O-deficient site (V_O) with added N close to the a-SiO2/a-InGaZnO4 interface, within non-crystalline InGaZnO4, 1.3 Å from interface no. 1 / r2SCAN meta-GGA (remark: one site in one model; shallow levels aren't counted; the passivant doesn't stay bonded at the defect; includes a wider rearrangement of the stack; a more oxidized form may be more stable) / stable charge with the Fermi level at the VBM of amorphous InGaZnO4 5 e